First-principles data

## gas-phase dissociative electron attachment e⁻ + IrCp(C2H4) → Ir(C2H4) + Cp⁻
r2SCAN-D4//ωB97X-D3(BJ) results
remark: not checked against measurements
thermochemical threshold energy at 0 K: 2.13 eV

## Cl⁻ + Sn(OH)⁺ ion-pair channel of gas-phase SnCl(OH) under electron impact
ωB97M-V//ωB97X-D3(BJ) results
remark: not checked against measurements
thermochemical threshold energy at 0 K: 7.25 eV

## gas-phase dissociative electron attachment e⁻ + LaHEt2 → LaHEt⁻ (rearranged) + C2H5
B2GP-PLYP-D3(BJ)//ωB97X-D3(BJ) results
remark: not checked against measurements
thermochemical threshold energy at 0 K: 1.97 eV

## gas-phase dissociative electron attachment e⁻ + Te(NMe2)(OH) → Te(NMe2) + OH⁻
ωB97M-V//ωB97X-D3(BJ) results
remark: not checked against measurements
thermochemical threshold energy at 0 K: 1.01 eV

## the gas-phase ion-pair formation e⁻ + ZrCl4(OMe2) → ZrCl4⁻ + Me2O⁺ + e⁻
r2SCAN-D4//ωB97X-D3(BJ) results
remark: not checked against measurements
thermochemical threshold energy at 0 K: 8.64 eV

## electron-induced dipolar dissociation (DD) of an isolated SiI molecule into Si⁺ and I⁻
PBE0-D3(BJ)//ωB97X-D3(BJ) results
remark: not checked against measurements
thermochemical threshold energy at 0 K: 8.36 eV

## gas-phase dissociative electron attachment e⁻ + TeCl(NHMe) → Te(NHMe) + Cl⁻
ωB97M-V//ωB97X-D3(BJ) results
remark: not checked against measurements
thermochemical threshold energy at 0 K: -0.83 eV

## gas-phase dissociative electron attachment e⁻ + EtCpH → C6H7 (SMILES [CH2]C1=CC=CC1) + CH3⁻, parent molecule: 1-ethylcyclopentadiene
r2SCAN-D4//ωB97X-D3(BJ) results
remark: not checked against measurements
thermochemical threshold energy at 0 K: 2.62 eV

## the gas-phase dissociative electron attachment e⁻ + SnMe2(OMe) → SnMe(OMe)⁻ + CH3
ωB97M-V//ωB97X-D3(BJ) results
remark: not checked against measurements
thermochemical threshold energy at 0 K: 0.59 eV

## electron-impact cracking of HfF2Cl gas to HfFCl⁺ + F + 2e⁻
B2GP-PLYP-D3(BJ)//ωB97X-D3(BJ) results
remark: not checked against measurements
thermochemical threshold energy at 0 K: 14.33 eV

## Cl⁻/InCl3(py) DEA channel (gas phase, InCl2(py) as the neutral fragment), py: pyridine
B2GP-PLYP-D3(BJ)//ωB97X-D3(BJ) results
remark: not checked against measurements
thermochemical threshold energy at 0 K: 0.50 eV

## F⁻ + OsF5⁺ ion-pair channel of gas-phase OsF6 under electron impact
PBE0-D3(BJ)//ωB97X-D3(BJ) results
remark: not checked against measurements
thermochemical threshold energy at 0 K: 11.25 eV

## gas-phase DI process e⁻ + SiF2(SH) → 2e⁻ + SiF2⁺ + SH
B2GP-PLYP-D3(BJ)//ωB97X-D3(BJ) results
remark: not checked against measurements
thermochemical threshold energy at 0 K: 12.41 eV

## gas-phase dissociative ionization e⁻ + Ru(MeCp)H → Ru(MeCp)⁺ + H + 2 e⁻
B2GP-PLYP-D3(BJ)//ωB97X-D3(BJ) results
remark: not checked against measurements
thermochemical threshold energy at 0 K: 8.62 eV

## dissociative electron attachment to gas-phase SbHCl yielding Cl⁻ and SbH
PBE0-D3(BJ)//ωB97X-D3(BJ) results
remark: not checked against measurements
thermochemical threshold energy at 0 K: -0.35 eV

## gas-phase ion-pair formation e⁻ + Mg(tBu)Cl → MgCl⁻ + tBu⁺ + e⁻
ωB97M-V//ωB97X-D3(BJ) results
remark: not checked against measurements
thermochemical threshold energy at 0 K: 7.09 eV

## EI fragmentation Mo(C6H6)(CO)2 + e⁻ → [C6H6]⁺ + Mo(CO)2 + 2e⁻ (gas phase)
ωB97M-V//ωB97X-D3(BJ) results
remark: not checked against measurements; a ground state's spin is unsure
thermochemical threshold energy at 0 K: 12.04 eV

## the gas-phase dissociative ionization e⁻ + RuCpMe(CO)2 → RuMe(CO)2 + Cp⁺ + 2 e⁻
ωB97M-V//ωB97X-D3(BJ) results
remark: not checked against measurements
thermochemical threshold energy at 0 K: 12.51 eV

## gas-phase dissociative ionization e⁻ + GeCl2(thf) → GeCl(thf) + Cl⁺ + 2 e⁻, thf: tetrahydrofuran
PBE0-D3(BJ)//ωB97X-D3(BJ) results
remark: not checked against measurements
thermochemical threshold energy at 0 K: 17.09 eV

## EI fragmentation IrO(OH)2 + e⁻ → [OH]⁺ + IrO(OH) + 2e⁻ (gas phase)
r2SCAN-D4//ωB97X-D3(BJ) results
remark: not checked against measurements
thermochemical threshold energy at 0 K: 16.23 eV

## the gas-phase dissociative ionization e⁻ + MoO2(acac)2 → MoO(acac)2⁺ + O + 2 e⁻, acac: acetylacetonato
r2SCAN-D4//ωB97X-D3(BJ) results
remark: not checked against measurements
thermochemical threshold energy at 0 K: 11.05 eV

## Cl⁻ + RhCl(OH)⁺ ion-pair channel of gas-phase RhCl2(OH) under electron impact
r2SCAN-D4//ωB97X-D3(BJ) results
remark: not checked against measurements; a ground state's spin is unsure
thermochemical threshold energy at 0 K: 8.51 eV

## electron-impact cracking of SiFCl2Br gas to SiFCl2⁺ + Br + 2e⁻
B2GP-PLYP-D3(BJ)//ωB97X-D3(BJ) results
remark: not checked against measurements
thermochemical threshold energy at 0 K: 12.11 eV

## gas-phase ion-pair formation e⁻ + SnMe2F → SnMeF⁺ + CH3⁻ + e⁻
PBE0-D3(BJ)//ωB97X-D3(BJ) results
remark: not checked against measurements
thermochemical threshold energy at 0 K: 9.99 eV